First-principles data

At the PET-OMat-S (machine-learned potential) level, HfTiSi₂O₈ (space group I4̄m2) (+2.4% equibiaxial strain in (001)) shows an energy relative to the unstrained structure of 12.45 meV atom⁻¹ and a ⟨σ_∥⟩ (tension positive) of 7.398 GPa. According to vdW-DF2, hexagonal LaBr₃ (-1.2% equibiaxial strain in (0001)) has an energy relative to the unstrained structure of 0.854 meV atom⁻¹ and a ⟨σ_∥⟩ (tension positive) of -0.343 GPa. According to PET-OMat-S (machine-learned potential), InSn₅ (space group F222) (+2% equibiaxial strain in (001)) has an energy relative to the unstrained structure of 4.684 meV atom⁻¹ and a ⟨σ_∥⟩ (tension positive) of 1.296 GPa. According to LDA, SrTiO₃ (space group R3m) (under biaxial strain of +2.25% in the (112̄0) plane, other dimensions fixed) (remark: doubtful: the cells may differ in a second way, such as a distortion that only some of them made, so their differences needn't come from the stated change) has an energy relative to the unstrained structure of 13.57 meV atom⁻¹. At the PET-MAD-S 1.6 (machine-learned potential) level, In₂WO₆ (space group P4₂/mnm) (-1% equibiaxial strain in (001)) shows an energy relative to the unstrained structure of 2.405 meV atom⁻¹ and a ⟨σ_∥⟩ (tension positive) of -3.189 GPa. At the r²SCAN+D3(BJ) level, Sb2SeTe2 (space group R3m) (+1% uniaxial strain along [11-20]) shows an energy relative to the unstrained structure of 0.539 meV atom⁻¹ and a tension-positive uniaxial stress of 0.570 GPa. At the PET-MAD-S 1.6+D3(BJ) (machine-learned potential) level, Mg2GeO4 (space group Fd-3m) (+2% biaxial strain in the (110) plane) shows an energy relative to the unstrained structure of 8.787 meV atom⁻¹ and a ⟨σ_∥⟩ (tension positive) of 6.943 GPa. According to GGA-PBE, a nanosheet of GaSbSe₂Te (+4.5% in-plane biaxial strain) has an energy relative to the unstrained structure of 27.05 meV atom⁻¹ and an avg. in-plane σ_2D (tension > 0) of 3.189 N/m. At the PET-OMat-S (machine-learned potential) level, CoPd₂Au₂Cu (space group Pm) (under biaxial strain of +2% in the (001) plane, other dimensions fixed) shows an energy relative to the unstrained structure of 11.36 meV atom⁻¹ and a ⟨σ_∥⟩ (tension positive) of 5.659 GPa. At the PET-OMAD-S (machine-learned potential) level, a sheet of WMoS3Se (+1.6% uniaxial strain in its plane, at right angles to a shortest lattice vector) shows an energy relative to the unstrained structure of 2.708 meV atom⁻¹ and a σ_2D (uniaxial, tensile positive) of 1.850 N/m. At the MACE-MPA-0 (machine-learned potential) level, Ti₄Si₃Ge (space group Fmmm) (+1.2% strain applied along the [001] axis) shows an energy relative to the unstrained structure of 0.416 meV atom⁻¹ and a tension-positive uniaxial stress of 0.778 GPa. According to PET-OMAD-S (machine-learned potential), CuO (space group P4₂/mmc) (-1.5% equibiaxial strain in (001)) has an energy relative to the unstrained structure of 2.488 meV atom⁻¹ and a ⟨σ_∥⟩ (tension positive) of -2.519 GPa. According to r²SCAN+D3(BJ), BiIr₂NbS₈ (space group Pmn2₁) (+1% equibiaxial strain in (001)) has an energy relative to the unstrained structure of 2.579 meV atom⁻¹ and a ⟨σ_∥⟩ (tension positive) of 1.993 GPa. According to PET-OMat-S (machine-learned potential), Na2TaNbO6 (space group P4/mmm) (-1.5% biaxial strain in the (001) plane) has an energy relative to the unstrained structure of 8.619 meV atom⁻¹ and a ⟨σ_∥⟩ (tension positive) of -7.498 GPa. At the MACE-MPA-0 (machine-learned potential) level, ZnPdO2 (space group Pmna) (+2% biaxial strain in the (010) plane, other dimensions held) shows an energy relative to the unstrained structure of 10.19 meV atom⁻¹ and a ⟨σ_∥⟩ (tension positive) of 6.217 GPa. According to GGA-PBEsol, GeSiO4 (space group Cmmm) (+3% biaxial strain in the (001) plane) has an energy relative to the unstrained structure of 18.34 meV atom⁻¹ and a ⟨σ_∥⟩ (tension positive) of 10.88 GPa. According to PET-OMat-S+D3(BJ) (machine-learned potential), BaSrZn₂O₂S₂ (space group Amm2) (-0.75% equibiaxial strain in (001)) has an energy relative to the unstrained structure of 0.892 meV atom⁻¹ and a ⟨σ_∥⟩ (tension positive) of -1.019 GPa. At the GGA-PBE level, SnGeSi₂O₈ (space group P2/m) (+3% strain applied along the [010] axis) shows an energy relative to the unstrained structure of 9.534 meV atom⁻¹ and a tension-positive uniaxial stress of 10.62 GPa. According to CHGNet 0.3.0 (machine-learned potential), HfZrTi2Ge4Si4 (space group C222) (-1.5% uniaxial strain along [010]) has an energy relative to the unstrained structure of 1.820 meV atom⁻¹ and a tension-positive uniaxial stress of -2.282 GPa. According to rigid-ion Morse (force field), alpha-LiAlO₂ (-1% equibiaxial strain in (0001)) has an energy relative to the unstrained structure of 2.663 meV atom⁻¹ and a ⟨σ_∥⟩ (tension positive) of -5.464 GPa. According to Stillinger-Weber (force field), a sheet of MoTe2 (+0.8% uniaxial strain in its plane, at right angles to a shortest lattice vector) has an energy relative to the unstrained structure of 0.587 meV atom⁻¹ and a σ_2D (uniaxial, tensile positive) of 0.637 N/m. At the GGA-PBEsol level, SnSiC₂ (space group R3m) (under biaxial strain of +2.4% in the (0001) plane, other dimensions fixed) shows an energy relative to the unstrained structure of 18.73 meV atom⁻¹ and a ⟨σ_∥⟩ (tension positive) of 9.195 GPa. At the PBE+D3(BJ) level, GeSbSe (space group Pnna) (+0.75% equibiaxial strain in (001)) shows an energy relative to the unstrained structure of 0.561 meV atom⁻¹ and a ⟨σ_∥⟩ (tension positive) of 0.463 GPa. According to PET-MAD-S 1.6 (machine-learned potential), alpha-BiB₃O₆ (space group C2) (+0.75% equibiaxial strain in (100)) (remark: doubtful: it relaxed to a cell whose proportions differ from the given one's by over 8%) has an energy relative to the unstrained structure of 0.282 meV atom⁻¹ and a ⟨σ_∥⟩ (tension positive) of 0.527 GPa.